DFT results

Within r²SCAN, monoclinic AgO is found to have a density of 7.60 g/cm³ and a cohesive energy of 3.01 eV/atom. Experimentally, it has a density of 7.4 g/cm³ (pycnometer).

Cs2YInCl6 [Fm-3m, no. 225] was studied in r2SCAN+rVV10, where its density equals 3.23 g/cm³, its energy above competing phases equals 50 meV/atom and its cohesive energy equals 3.89 eV/atom.

Within r²SCAN, LaNiRhAs2 [P4/nmm, no. 129] is found to have a density of 8.31 g/cm³, an energy above competing phases of 34 meV/atom, a cohesive energy of 4.93 eV/atom and a states at Fermi level of 0.48 per eV per atom.

AgSb2Se3Cl [P21/m, no. 11] was studied in r2SCAN+rVV10, where its density equals 6.00 g/cm³, its energy above competing phases equals 0 meV/atom and its cohesive energy equals 3.01 eV/atom.